We ran r2SCAN meta-GGA on hexagonal LaPd6P4 (P-6m2, #187) and found that its avg. Bader vol. (La) is 19.5 Å3, its avg. Bader vol. (Pd) is 15.7 Å3 and its avg. Bader vol. (P) is 15.4 Å3.
We ran r2SCAN meta-GGA on triclinic KTaSiS5 (P-1, #2) and found that its avg. Bader vol. (K) is 23.1 Å3, its avg. Bader vol. (Ta) is 12.1 Å3, its avg. Bader vol. (Si) is 5.6 Å3 and its avg. Bader vol. (S) is 31.0 Å3.
We ran r2SCAN meta-GGA on tetragonal TlAgHgF6 (P42nm, #102) and found that its avg. Bader vol. (Tl) is 15.6 Å3, its avg. Bader vol. (Ag) is 20.0 Å3, its avg. Bader vol. (Hg) is 19.1 Å3 and its avg. Bader vol. (F) is 15.8 Å3.
We ran r2SCAN meta-GGA on rhombohedral Ni4As3Se5 (R3, #146) and found that its avg. Bader vol. (Ni) is 11.5 Å3, its avg. Bader vol. (As) is 18.5 Å3 and its avg. Bader vol. (Se) is 20.4 Å3.
When Ce2Ni5B4 (C2/m) is calculated with r2SCAN meta-GGA, the avg. Bader vol. (Ce) is 18.7 Å3, the avg. Bader vol. (Ni) is 12.5 Å3 and the avg. Bader vol. (B) is 8.5 Å3.
We ran r2SCAN meta-GGA on tetragonal La2PdGa7 (P4mm, #99) and found that its avg. Bader vol. (La) is 23.0 Å3, its avg. Bader vol. (Pd) is 22.1 Å3 and its avg. Bader vol. (Ga) is 19.1 Å3.
We ran r2SCAN meta-GGA on Zn3FeCr8Se16 (R3m) and found that its avg. Bader vol. (Zn) is 15.0 Å3, its avg. Bader vol. (Fe) is 14.8 Å3, its avg. Bader vol. (Cr) is 10.7 Å3 and its avg. Bader vol. (Se) is 27.4 Å3.
When orthorhombic GdRuCu (Imma, #74) is calculated with r2SCAN meta-GGA, the avg. Bader vol. (Gd) is 16.8 Å3, the avg. Bader vol. (Ru) is 19.8 Å3 and the avg. Bader vol. (Cu) is 14.8 Å3.
When trigonal Cs3Ca2CdF9 (P-3m1, #164) is calculated with r2SCAN meta-GGA, the avg. Bader vol. (Cs) is 32.2 Å3, the avg. Bader vol. (Ca) is 11.5 Å3, the avg. Bader vol. (Cd) is 14.0 Å3 and the avg. Bader vol. (F) is 15.6 Å3.
When CaMg5Pd2 (Immm) is calculated with r2SCAN meta-GGA, the avg. Bader vol. (Ca) is 16.5 Å3, the avg. Bader vol. (Mg) is 11.2 Å3 and the avg. Bader vol. (Pd) is 51.4 Å3.
We ran r2SCAN+rVV10 on triclinic C12H18Cl2N2PdS (P-1, #2) and found that its avg. Bader vol. (N) is 12.0 Å3, its avg. Bader vol. (H) is 6.3 Å3, its avg. Bader vol. (Pd) is 19.9 Å3, its avg. Bader vol. (C) is 9.3 Å3, its avg. Bader vol. (S) is 20.2 Å3 and its avg. Bader vol. (Cl) is 30.7 Å3.
We ran r2SCAN+rVV10 on rhombohedral As2TeSe2 (R-3m, #166) and found that its avg. Bader vol. (As) is 18.7 Å3, its avg. Bader vol. (Te) is 28.6 Å3 and its avg. Bader vol. (Se) is 28.7 Å3.
We ran r2SCAN meta-GGA on tetragonal Cu2AuZn (P4/mmm, #123) and found that its avg. Bader vol. (Cu) is 11.8 Å3, its avg. Bader vol. (Au) is 18.9 Å3 and its avg. Bader vol. (Zn) is 11.6 Å3.
We ran r2SCAN+rVV10 on C5H11NNiO7S (P21) and found that its avg. Bader vol. (N) is 10.1 Å3, its avg. Bader vol. (H) is 3.4 Å3, its avg. Bader vol. (Ni) is 8.9 Å3, its avg. Bader vol. (C) is 6.4 Å3, its avg. Bader vol. (O) is 16.3 Å3 and its avg. Bader vol. (S) is 26.7 Å3.
When monoclinic K5AgBr6 (C2/m, #12) is calculated with r2SCAN+rVV10, the avg. Bader vol. (K) is 21.5 Å3, the avg. Bader vol. (Ag) is 22.3 Å3 and the avg. Bader vol. (Br) is 43.6 Å3.
When Ba7Cr(BO3)6 (P-1) is calculated with r2SCAN+U, the avg. Bader vol. (Ba) is 24.0 Å3, the avg. Bader vol. (Cr) is 7.1 Å3, the avg. Bader vol. (B) is 1.7 Å3 and the avg. Bader vol. (O) is 15.6 Å3.